formula	symmetry	case	functional	remark	result
Ca2LaHf6N9	P-31m	-	r2SCAN	-	surface energy of the lowest termination of the easiest face 1.36 J/m²
HfAgCsSe3	Cmcm	-	r2SCAN	-	electronic permittivity by r2SCAN 7.40
Au5MgRa3	Pmmn	-	r2SCAN	-	surface energy of the lowest termination of the easiest face 0.28 J/m²; work function of the lowest termination of the easiest face 2.08 eV
ThO4C	P-62c	(11-20) face	r2SCAN+rVV10	-	surface energy 1.24 J/m2
HgBe7Po4Te4	C2	-	r2SCAN	-	bulk modulus 52 GPa
Ni6Tl3S8	Amm2	-	r2SCAN	-	density 5.48 g/cm³; energy above competing phases 34 meV/atom; cohesive energy 3.83 eV/atom; states at Fermi level 0.46 per eV per atom
Re2Ta3	I4/mmm	(112) face	r2SCAN	-	work function 4.10 eV
PdW2Ta	P4_2/mmc	(210) face	r2SCAN	-	work function 4.49 eV
Ga6InNi6Hf	R-3m	(11-20) face	the study of adsorption in HSE06+D4 (starting from r2SCAN+rVV10's structures)	-	adsorption energy of C by HSE06+D4 2.37 eV
Sc2TiC2	P-3m1	-	r2SCAN	-	shear modulus 66 GPa; Young's modulus 166 GPa
Zn8Pd24CoY6Ba6	Pm-3m	-	r2SCAN	-	bulk modulus 80 GPa
Bi3YO6	I-42m	-	HSE06	-	theoretical least direct gap 3.48 eV
ordered BeSn0.5Si0.5N2	Pc	-	r2SCAN	-	theoretical band gap 3.46 eV
SmNi2As2	I4/mmm	(001) surface, no spin	r2SCAN	-	surface energy 1.07 J/m2
RhPrTe	F-43m	(210) face	r2SCAN	-	surface energy 0.95 J/m2
Mn2SiN3	Cmc2_1	-	r2SCAN	-	mean surface energy of the equilibrium shape 1.52 J/m²; share of the equilibrium shape on its main form of face 30 %; flatness of the equilibrium shape 1.01; elongation of the equilibrium shape 1.32; sphericity of the equilibrium shape 0.88; formation energy of a 5 nm particle -0.669 eV per atom
Co2Se3	Pbcn	-	r2SCAN+rVV10	-	net magnetic moment 0.00 μB/atom
GaAl3B5	P-3m1	-	r2SCAN	-	net magnetic moment 0.00 μB/atom
Hg2Ra9Se9	Cmcm	-	r2SCAN+rVV10	-	formation energy -2.01 eV/atom
TcHg7Mg8Te16	R3m	-	r2SCAN+rVV10	-	largest atomic moment 3.35 μB; magnetisation 0.00 T; lead of parallel spins over the best other order -54 meV per magnetic atom
Zr2ScC3	C2/m	-	PBEsol	-	shear modulus 140 GPa; Young's modulus 342 GPa
Ge7OsSi8S32	P-4	-	r2SCANh	-	net magnetic moment 0.00 μB/atom
Se2S	C2	(010) face	r2SCAN	may be polar	surface energy 0.09 J/m2
Y2Ir	Fm-3m	-	r2SCAN	-	density 7.88 g/cm³; energy above competing phases 43 meV/atom; cohesive energy 5.84 eV/atom; states at Fermi level 1.07 per eV per atom